crystal & space group & system & method & remark & result & measured \\
\hline
MoP & P-6m2 & free-standing 0.48 nm thick (0001) film, 3 atomic layers, both faces P-terminated & r²SCAN & a lower magnetic state may have been missed & g(E_F), electronic density of states per atom at the Fermi level 1.17 states/(eV atom) & - \\
a-Y2O3 & - & reaction Y-O + H2O → Y-OH + H-O of one molecule with one Y-O bond, one scissile bond of 2.32 Å selected for a low-lying transition state, with 6 O around the target Y and 3 Y around the leaving O, whose other bonds are at 96° and 131° to it & r2SCAN+rVV10 & a learned potential made the glass & calculated supercell bandgap at the Γ point prior to insertion of the molecule 4.20 eV & - \\
gas-phase abstraction Ni(acac)2 + OH → Ni(CH3C(O)CHC(CH2)O)(acac) + H2O & - & acac: acetylacetonate & transition-state theory with Eckart tunneling on r2SCAN-D4//ωB97X-D3(BJ) & not checked against measurements; a ground state's spin is unsure & log₁₀ of the rate coefficient in cm³ molecule⁻¹ s⁻¹ at 100 °C in the high-pressure limit -10.5; log₁₀ of the rate coefficient in cm³ molecule⁻¹ s⁻¹ at 200 °C in the high-pressure limit -11.2; log₁₀ of the rate coefficient in cm³ molecule⁻¹ s⁻¹ at 300 °C in the high-pressure limit -11.5; log₁₀ of the rate coefficient in cm³ molecule⁻¹ s⁻¹ at 400 °C in the high-pressure limit -11.8 & - \\
silicon–oxygen bond rupture in a cluster model of P2O5–SiO2 glass, SiF3-OPO(OH)2, through acid hydrolysis with the H3O⁺ ion in aqueous media & - & 3 additional explicit water molecules, 1 M etchant, associative mechanism & ωB97M-V/SMD//B3LYP-D4 & this method missed its lab check; probably too high, as the hydronium must stay beside the bond & gas-phase ΔE_el part of the activation Gibbs energy at 25 °C 33.3 kJ mol⁻¹; continuum solvation term of the activation Gibbs energy ΔG‡ at 25 °C 15.4 kJ mol⁻¹; zero-point component ΔE_ZPE of the Gibbs activation energy at 25 °C -9.0 kJ mol⁻¹; thermal enthalpy component of the free energy barrier at 25 °C 1.1 kJ mol⁻¹; −TΔS contribution to ΔG‡ at 25 °C -5.3 kJ mol⁻¹ & - \\
InGaZnO4 & P2/m & N on O's site, Ga and Zn ordered in rows, charge 0, spin 1/2, on the O site with 2 Ga and 2 Zn at a mean 2.03 Å, about Cs symmetry, nucleus: O with 1 Ga at 1.95 Å and 3 In at 2.20 to 2.22 Å, 2.83 Å from the atom with the most spin, mean of 2 alike & DD-PBE0 on HSE06 geometries & - & isotropic hyperfine parameter a for ¹⁷O -6.58 MHz; uniaxial hyperfine constant b of the oxygen-17 nucleus (A∥ = a + 2b) -4.10 MHz; quadrupolar coupling constant χ of oxygen-17 -1.40 MHz; integrated spin magnetization in the atom's Voronoi volume 0.022 electrons & - \\
gas-phase reaction SnCl3Br → SnCl2Br + Cl & - & - & ωB97M(2)//PBE0-D3(BJ) & - & bond dissociation enthalpy, ΔH_298 349.7 kJ mol⁻¹ & - \\
amorphous mixed oxide of indium, gallium and zinc in the atomic proportions 1:2:1 & - & O atom (neighbours Ga at 1.93 Å (which has 4 O), Ga at 2.02 Å (4 O), Zn at 2.07 Å (5 O), In at 2.30 Å (5 O); 2.9 Å from the defect) at an O vacancy (charge +2; the missing O was bonded to 2 Ga and 1 Zn; nearest metals Zn at 2.2 Å, Ga at 2.3 Å, Ga at 2.6 Å, Zn at 3.3 Å and Zn at 3.5 Å) & r2SCAN with half a core hole & such values missed their lab check; a learned potential made the glass & oxygen K-edge absorption threshold shift ΔE relative to the same atom in the absence of the defect -0.25 eV; centre-of-gravity shift of the O K-edge absorption spectrum with respect to the same atom in the defect-free cell -0.04 eV & - \\
pristine RuAl (110) facet & - & intact adsorbed hexafluorobutadiene, θ = 1.00 nm⁻² & r2SCAN on r2SCAN+rVV10 geometries & at best metastable, as a reacted form is lower & work function Φ of the adsorbate/substrate system 5.48 eV & - \\
the gas-phase dissociative electron attachment e⁻ + SiFCl2 → SiFCl⁻ + Cl & - & - & B2GP-PLYP-D3(BJ)//ωB97X-D3(BJ) & not checked against measurements & 0 K thermochemical threshold energy 2.00 eV & - \\
a-Ga-Zn-O (Ga:Zn = 5:1) containing an H_i defect & - & 174-atom cell, configuration 5, Fermi energy at the conduction band edge, ½H2 reference & DD-PBE0 & a learned potential made the glass; the activation energy is too high, to judge by measurements & ΔE_f(min) + ΔE_m(long-range) for charge state +1 1.55 eV & - \\
zirconium adatom on a free-standing trigonal-prismatic (2H) WS2 monolayer & - & - & r2SCAN+rVV10 & - & equilibrium charge state at midgap 1 e & - \\
bare wurtzite ZnO(10-10) & - & surface Zn atom (bonded to 4 O; 0.8 Å below the surface's top heavy atom; one of 8 alike) & HSE06 ΔSCF on r2SCAN+rVV10 geometries & its calibration, in a metal, may not carry over & Zn 2p3/2 binding energy (referenced to the vacuum level, calibrated to one measured line) 1025.80 eV & - \\
NiAs-type RhTe & - & - & PBEsol & - & a-axis lattice constant 4.009 Å; cell length c 5.602 Å & a = 3.99, c = 5.66 Å (NiAs type, X-ray diffraction) \\
Zr-substituted rutile TiO2 (1 Zr_Ti per 8-f.u. cell) & - & C2/m phase in a (001) film, misfit strain u_m = 0%, referred to ideal rutile axes a ≤ b & PBEsol on r2SCAN+rVV10 geometries & not checked against measurements & mean Born dynamical charge of oxygen in the a direction -3.00 e; ⟨Z*_bb⟩ of O -3.00 e; mean Born effective charge Z*_cc of O -3.67 e & - \\
dissociation of adsorbed CH2C into adsorbed CHC and an adsorbed H atom on Al-terminated γ-TiAl(110) & - & - & optB88-vdW//rev-vdW-DF2 & not checked against measurements & reaction energy at infinite separation of the adsorbed species -0.48 eV & - \\
gas-phase reaction Bi(nPr)Cl2 → BiCl2 + nPr & - & - & a collision-limit estimate on ωB97M(2)//PBE0-D3(BJ) & not checked against measurements & common logarithm of an upper bound on the high-pressure-limit rate constant in s⁻¹ at 200 °C -3.6; common logarithm of an upper bound on the high-pressure-limit rate constant in s⁻¹ at 300 °C 0.5; common logarithm of an upper bound on the high-pressure-limit rate constant in s⁻¹ at 400 °C 3.4 & - \\
h-BN & - & B vacancy (V(B)), at the measured lattice, charge -1, spin 1, about D3h symmetry, nucleus: B with 3 N at 1.44 to 1.45 Å, 2.81 Å from the atom with the most spin, mean of 3 alike & HSE06 & in a test radical the isotropic part was over 25% off the all-electron value & smallest-magnitude ¹¹B A-tensor principal component 0.14 MHz; intermediate-magnitude principal value of the ¹¹B hyperfine tensor -1.18 MHz; ¹¹B hyperfine tensor eigenvalue of largest magnitude -1.70 MHz; core polarisation term of the ¹¹B isotropic HFCC 0.16 MHz & - \\
rutile TiO2 codoped with 2 Y_Ti and 2 F_O per 8 f.u. & - & lowest-energy configuration found, relaxed to zero stress, space group P1, parent rutile axes with a ≤ b & PBEsol & the same calculation in r2SCAN+rVV10 missed its lab check; the rutile cell is partly reconstructed; undoped rutile TiO2 comes out much too soft & soft-mode wavenumber along a 205 cm-1; soft-mode frequency (E ∥ b) 205 cm-1; soft-mode frequency along the c axis 144 cm-1; soft-mode share of the a-axis lattice permittivity 0.10; relative contribution of the soft mode to the lattice dielectric constant along b 0.13; c-axis soft-mode contribution normalized to the c-axis ionic dielectric constant 0.29 & - \\
reaction HCOOH* → HCO* + OH* on Mo(110) precovered with 1.7 PhEt per nm² & - & 1.75 nm² cell, PhEt: ethylbenzene & harmonic transition-state theory on rev-vdW-DF2 & this method missed its lab check on clean surfaces' barriers; the search may have missed a lower arrangement of the layer & 200 °C forward rate constant, log10(k/s⁻¹) 9.8; 300 °C forward rate constant, log10(k/s⁻¹) 10.5; 400 °C forward rate constant, log10(k/s⁻¹) 11.0; base-10 logarithm of the per-site reverse rate constant in s⁻¹ at 300 °C and unit coverages -2.1 & - \\
zinc-blende SiGe & F-43m & O–H complex (O(i)–H(i)), an ordered alloy, charge 0, spin 1/2, about Cs symmetry, nucleus: Si with 4 Ge at 2.40 Å, 6.0 Å from the atom with the most spin, mean of 2 alike & PBEsol on HSE06 geometries & this charge is never the stable one & integrated spin magnetization in the atom's Voronoi volume 0.017 electrons & - \\
the gas-phase reaction GeH4 → GeH2 + H2 & - & - & PBE0-D3(BJ) & the same calculation in ωB97M-V missed its lab check & enthalpy of activation, ΔH‡, at T = 298 K for one step 198.6 kJ mol⁻¹; molar entropy of activation for one step at 298 K and 1 bar 22 J/(mol K) & - \\
alpha-quartz SiO2 & - & F–B complex (F(i)–B(Si)), charge -1, C1 symmetry, atom: the defect's B, with 3 O as neighbours & r²SCAN & - & single-atom spring constant k_max along the stiffest direction with all other atoms clamped 52.2 eV/Å²; intermediate principal value of the onsite force-constant tensor Φ_ii (all other atoms clamped) 51.2 eV/Å²; minimum principal value of the onsite force-constant tensor Φ_ii (all other atoms clamped) 12.5 eV/Å² & - \\
Ta at the coincidence interface of Rh(111) with O-terminated α-quartz SiO2(0001) & - & one solute atom per 0.81 nm², matched at 13:4 surface cells, rotated by 13.9°, SiO2 strained by -1.5% and -1.5% & RPBE & the same calculation in r2SCAN missed its lab check; an idealized interface, with no sites tried inside the SiO2; the fracture surfaces are metastable; the bare oxygen-rich face may have a lower form & ΔW_sep per solute atom (Rice-Wang), solute on the Rh fracture surface, negative for embrittlement 1.68 eV & - \\
gas-phase reaction TiI4 + HF → TiFI3 + HI & - & - & transition-state theory on r2SCAN-D4//PBE0-D3(BJ) & not checked against measurements; the barrier from the reactants' complex may be much higher & decadic logarithm of the rate per molecule (s⁻¹) at T = 200 °C with 100 Pa of the co-reactant 1.3; decadic logarithm of the rate per molecule (s⁻¹) at T = 300 °C with 100 Pa of the co-reactant 1.7; decadic logarithm of the rate per molecule (s⁻¹) at T = 400 °C with 100 Pa of the co-reactant 2.0 & - \\
the reaction AlH(MeCp)* → AlH* + (MeCp)* on Al/Sc-terminated Al3Sc(111) & - & - & r2SCAN+rVV10//rev-vdW-DF2 & the same calculation in rev-vdW-DF2 missed its lab check & barrier height from the adsorbed reactant to the transition state 0.67 eV & - \\
gas-phase dissociation GaMe2(NH2)⁻ → GaMe2 + NH2⁻ & - & - & ωB97M-V//ωB97X-D3(BJ) & not checked against measurements; the ion is at best metastable & ΔE_diss(0 K) 2.96 eV & - \\
the gas-phase dissociative electron attachment e⁻ + RuCl2(CO) → RuCl(CO) + Cl⁻ & - & - & CCSD(T)//ωB97X-D3(BJ) & not checked against measurements; a ground state's spin is unsure & 0 K thermochemical threshold energy -0.19 eV & - \\
amorphous HfO2 with 6.7×10¹⁴ OH/cm² & - & reaction C5H9O2* + H* → tBuCOOH at a full inhibitor layer of pivalic acid (bound by tBuCOOH + OH* → C5H9O2* + H2O; 3.3 per nm²), 1.19 nm² supercell & HSE06-D3(BJ)//r2SCAN+rVV10 & r2SCAN+rVV10 missed its lab check on layers' densities and losses; from a constrained structure, not a true saddle; one patch of a glass that a learned potential made & activation barrier 0.79 eV & - \\
amorphous In-Ga oxide (In:Ga = 1:5) & - & In atom (bonded to 6 O; 3.35 Å from the defect) at an O vacancy (charge 0; the missing O was bonded to 2 In and 2 Ga; nearest metals In at 2.0 Å, In at 2.0 Å, Ga at 2.1 Å, Ga at 2.5 Å and Ga at 3.1 Å) & LAK on r2SCAN geometries & such values missed their lab check, which had only other elements; a learned potential made the glass & C_Q (e²qQ/h) of ¹¹⁵In -414 MHz & - \\
two-atom system of uncharged Sr and Os in free space & - & lowest-energy state found, classical scattering from the repulsive branch, as a function of c.m. collision energy & scalar-relativistic PBE0 & not checked against measurements & MTCS at 100 eV 4.87 Å²; MTCS at 300 eV 3.24 Å²; MTCS at 1000 eV 1.88 Å²; MTCS at 3000 eV 1.04 Å² & - \\
cleavage of the Cu(NH2)–F bond in gas-phase CuF(NH2) & - & - & ωB97M-V//ωB97X-D3(BJ) & not checked against measurements; the double hybrid and the other functionals disagree & dissociation energy at 0 K 4.22 eV & - \\
breakup of the free negative ion COCl2⁻ into CCl2 and O⁻ fragments & - & - & ωB97M-V//ωB97X-D3(BJ) & not checked against measurements & ΔE_diss(0 K) 6.91 eV & - \\